Cu2C3S3 in P-1, Pb substituting for S (site 1 of 3), 1 in 12; GGA-PBEsol (remark: doubtful: this method may have relaxed the cell to another structure than the given one); density of states within about 0.4 eV of the Fermi level 0.205 states/eV per atom